DFT results

| Crystal | Symmetry | Case | Method | Remark | Surface energy σ [J/m²] | lab value |
|---|---|---|---|---|---|---|
| In | I4/mmm, tetragonal | (001)-oriented surface, 6.8 Å film | r²SCAN | doubtful: the k-mesh, or the interpolation on it, may be too coarse | 0.38 | In (I4/mmm): mean surface energy = 0.6 J/m² |
| TiSi | Cmmm, orthorhombic | (100)-oriented surface, 10.9 Å film | PBE | doubtful: it includes the strain energy of another functional's geometry | 1.52 | - |
| AlLiS2 | R3m, rhombohedral | (11-20)-oriented surface, 7.6 Å film | PET-OMAD-S (machine-learned potential) | - | 0.38 | - |
| cattierite (CoS2) | - | (001)-oriented surface, 10.8 Å film | MACE-MPA-0 (machine-learned potential) | - | 0.43 | - |
| AlBN2 | P3m1, trigonal | (11-20)-oriented surface, 7.1 Å film | PBE | - | 0.71 | - |
| W2MoSi6 | C222 | (001) surface, 6.6 Å film | PBE | doubtful: it includes the strain energy of another functional's geometry | 2.06 | - |
| ordered Zr0.5Ti0.5N | P-6m2, hexagonal | (11-20)-oriented surface, 4.6 Å film | LDA | doubtful: it includes the strain energy of another functional's geometry | 2.89 | - |
| Sc3Cd | P63/mmc | (0001) surface, 13.0 Å film | PET-OMat-S (machine-learned potential) | - | 1.10 | - |
| fcc Ni | - | (311)-oriented surface, 14.5 Å film | PBE | doubtful: it includes the strain energy of another functional's geometry | 2.77 | Ni (Fm-3m): mean surface energy = 1.82 J/m² |
| SnTiSr2O6 | I4/m, tetragonal | (100)-oriented surface, 5.6 Å film | r²SCAN | - | 1.10 | - |
| SnPb | R-3m, rhombohedral | (11-20)-oriented surface, 8.5 Å film | MACE-MPA-0 (machine-learned potential) | - | 0.29 | - |
| GaAgO2 | P3m1, trigonal | (11-20)-oriented surface, 6.3 Å film | PBE | doubtful: it includes the strain energy of another functional's geometry | 0.09 | - |
| SnO2 | P3221, trigonal | (0001)-oriented surface, 6.3 Å film | PBE | - | 0.84 | - |
| HfAl2CdO6 | P-3m1, trigonal | (11-20)-oriented surface, 3.4 Å film | MACE-MPA-0 (machine-learned potential) | - | 0.38 | - |
| FeCoNi | P3m1 | (11-20) surface, 3.7 Å film | PET-OMat-S (machine-learned potential) | - | 2.36 | - |
| Na2Au | I4/mcm | (101) surface, 11.2 Å film | PET-MAD-S 1.6 (machine-learned potential) | - | 0.42 | - |
| NbTa2C3 | P-62m, hexagonal | (10-11)-oriented surface, 5.0 Å film | PBEsol | - | 2.44 | - |
| SnPbS2 | R-3m, rhombohedral | (11-20)-oriented surface, 6.3 Å film | PET-OMAD-S (machine-learned potential) | - | 0.61 | - |
| Ag2Pd | C2/m, monoclinic | (100)-oriented surface, 6.9 Å film | SevenNet-0 (machine-learned potential) | - | 0.99 | - |
| NbVO5 | Cm | (010) surface, 5.6 Å film | MACE-MPA-0 (machine-learned potential) | - | 0.42 | - |
| hexagonal delafossite CuScO2 | - | (11-20)-oriented surface, 4.8 Å film | r²SCAN | - | 1.30 | - |
| Fe2O3 | R-3c, rhombohedral | (0001)-oriented surface, 6.6 Å film | AM05 | doubtful: it includes the strain energy of another functional's geometry | 1.35 | Fe2O3 (haematite, R-3c): mean surface energy = 1.357 J/m² (surface free energy in vacuo) |
| PtVSi | F-43m, cubic | (110)-oriented surface, 10.2 Å film | PBEsol | doubtful | 1.92 | - |
| sphalerite-type CdSe | - | (110)-oriented surface, 10.7 Å film | PBE+D3(BJ) | doubtful: it includes the strain energy of another functional's geometry | 0.47 | - |